DFT results

PBE gives a free-standing 2D crystal of gallium selenide (GaSe) (uniaxial Δa/a$_{0}$ = +1%, with a the shortest lattice vector) (remark: without LO-TO splitting) a highest Γ-point phonon frequency of 293 cm⁻¹.

AM05 gives a free-standing 2D crystal of YSnSbS$_{4}$ (same cell size and shape as ScSnSbS$_{4}$) a calculated bandgap of 1.1 eV.